We ran r2SCAN on a (001) slab of B1 SSr (14.8 Å film) and found that its ionization energy is 4.71 eV. When monoclinic NbSi₄TiZr₂ (No. 6) is calculated with WC, the electronic DOS in a window of about ±0.4 eV centered on the Fermi energy is 0.436 states/eV per atom. We ran LDA (VWN) on Bi_Ti in orthorhombic CHfN₂Ti₂ (No. 71) (under -0.8% of biaxial strain in the (100) plane (on the ordered crystal's own axes), 25% Bi) and found that its electronic DOS in a window of about ±0.4 eV centered on the Fermi energy is 0.336 states/eV per atom. We ran WC on rhombohedral GeSSeSn (No. 160) and found that its theoretical largest energy gap near the Fermi level is 0.205 eV and its theoretical HOMO-LUMO gap is 0.205 eV. When a (100) slab of orthorhombic AlAsIn₂P₂ (No. 44) (8.3 Å film) is calculated with PBE, the mean nearest-neighbor separation is 2.449 Å, the slab thickness between the outermost nuclei is 6.808 Å and the minimum interatomic distance is 2.337 Å. When a (101̄0) slab of wurtzite GaP (No. 186) (10.0 Å film) is calculated with PBE, the ionization energy is 5.25 eV. As measured, GaP (F-43m) has an ionisation energy of 6.05 eV. When sulvanite-type Cu₃S₄Ta is calculated with r2SCAN, the ΔEf is -0.73 eV atom⁻¹. When a (101̄0) slab of 1T-PdTe₂ (7.1 Å film) is calculated with PBE, the electronic DOS in a window of about ±0.2 eV centered on the Fermi energy is 0.262 states/eV per atom.